Calculated properties

We ran DFT (r2SCAN) on a neutral Cu vacancy in Cu3Ga3Se2Te4 (C2) (Cu-rich regime) and found that its defect formation energy is 0.11 eV.
When a neutral O vacancy in CoAs2O6 (P-31m) (O-rich) is calculated with r2SCANh, the defect formation energy is 4.02 eV.
We ran DFT (r2SCAN) on a neutral N vacancy in Y3Hf5N8 (R-3m) (N-rich) and found that its defect formation energy is 4.12 eV.
We ran DFT (r2SCAN) on a neutral O vacancy in Ba2ScInO5 (Ima2) (O-rich) and found that its defect formation energy is 3.18 eV.
We ran r2SCAN+rVV10 on a neutral Cd vacancy in Cd4SeTe3 (Pmm2) (Cd-rich regime) and found that its defect formation energy is 2.77 eV.
We ran DFT (r2SCAN) on a neutral Hf vacancy in Hf3MgPt2 (Pmc21) (Hf-rich regime) and found that its defect formation energy is 1.86 eV.
When a neutral Fe vacancy in Co14FeGe (P4/mmm) (Fe-rich regime) is calculated with DFT (r2SCAN), the defect formation energy is 1.77 eV.
We ran r2SCAN+rVV10 on a neutral Zn vacancy in ZnSnSb2 (I-42d) (Zn-rich) and found that its defect formation energy is 1.22 eV.
When a neutral Mg vacancy in CdMgSe2 (I-42d) (Mg-rich regime) is calculated with r2SCAN+rVV10, the defect formation energy is 5.41 eV.
We ran r2SCAN+rVV10 on a neutral Ag vacancy in AgAlAs2In2Te2 (P-4m2) (Ag-rich regime) and found that its defect formation energy is 0.13 eV.
When a neutral Sr vacancy in Ag2SnSr2 (C2/c) (Sr-rich regime) is calculated with DFT (r2SCAN), the defect formation energy is 1.88 eV.
We ran r2SCAN+rVV10 on a neutral Ga vacancy in AgCdGaTe3 (Cc) (Ga-rich regime) and found that its defect formation energy is 2.30 eV.
We ran DFT (r2SCAN) on a neutral Cd vacancy in rhombohedral cadmium metastannate (Cd-rich regime) and found that its defect formation energy is 6.53 eV.
We ran DFT (r2SCAN) on a neutral O vacancy in GaIn3O6 (R-3) (O-rich regime) and found that its defect formation energy is 4.38 eV.
We ran DFT (r2SCAN) on a neutral Ca vacancy in okayamalite (B2Ca2O7Si) (Ca-rich regime) and found that its defect formation energy is 10.66 eV.
When a neutral Mn vacancy in Cs4MnF6 (R-3c) (Mn-rich) is calculated with r2SCAN+U, the defect formation energy is 4.00 eV.
When a neutral Mg vacancy in chalcopyrite magnesium germanium phosphide (Mg-rich regime) is calculated with DFT (r2SCAN), the defect formation energy is 4.26 eV.
When a neutral O vacancy in Ba3MgO9Ru2 (P63/mmc) (O-rich regime) is calculated with DFT (r2SCAN), the defect formation energy is 3.61 eV.
We ran r2SCANh on a neutral Se vacancy in BiAl2Se4 (P4/nnc) (Se-rich) and found that its defect formation energy is 3.39 eV.
We ran DFT (r2SCAN) on a neutral Hf vacancy in Hf3Cu4Ga4 (Immm) (Hf-rich) and found that its defect formation energy is 3.20 eV.
When a neutral O vacancy in KPaO3 (Pm-3m) (O-rich) is calculated with DFT (r2SCAN), the defect formation energy is 6.54 eV.
We ran hybrid DFT (HSE06) on a neutral S vacancy in wurtzite-stannite copper zinc germanium sulfide (Pmn21) (S-rich regime) and found that its defect formation energy is 2.17 eV.
We ran DFT (r2SCAN) on a neutral Mg vacancy in MgZnS2 (P-4m2) (Mg-rich) and found that its defect formation energy is 6.06 eV.
When a neutral Cu vacancy in Cu2Pt3Sm (P6/mmm) (Cu-rich regime) is calculated with DFT (r2SCAN), the defect formation energy is 0.78 eV.
When a neutral Sc vacancy in ScCrGe2 (Pbam) (Sc-rich) is calculated with DFT (r2SCAN), the defect formation energy is 3.04 eV.
When a neutral K vacancy in K2Cd(SeO4)2·2H2O (P-1) (K-rich) is calculated with DFT (r2SCAN), the defect formation energy is 6.18 eV.
We ran DFT (r2SCAN) on a neutral O vacancy in O3ScV (Ibca) (O-rich regime) and found that its defect formation energy is 6.10 eV.
When a neutral S vacancy in perovskite calcium zirconium sulfide (S-rich regime) is calculated with DFT (r2SCAN), the defect formation energy is 3.56 eV.
When a neutral Se vacancy in Sc3SeTe2 (C2/m) (Se-rich regime) is calculated with DFT (r2SCAN), the defect formation energy is 4.08 eV.
When a neutral Ni vacancy in MgAgAs-type BiNiPr (Ni-rich regime) is calculated with DFT (r2SCAN), the defect formation energy is -0.20 eV.
We ran DFT (r2SCAN) on a neutral Pd vacancy in PdBi3 (Im-3) (Pd-rich) and found that its defect formation energy is 1.16 eV.
When a neutral O vacancy in Ba2MnRuO6 (C2/m) (O-rich) is calculated with DFT (r2SCAN), the defect formation energy is 3.01 eV.